First-principles data

When Fe4SiO7 (P3) is calculated with PBE+U, the a is 7.922 Å and the unit-cell parameter c is 4.860 Å.
When ZnCdMgS3 (P3m1) is calculated with PBEsol, the a is 3.960 Å, the unit-cell parameter c is 9.789 Å, the ρ_calc is 3.726 g/cc and the average nearest-neighbour interatomic distance is 2.399 Å.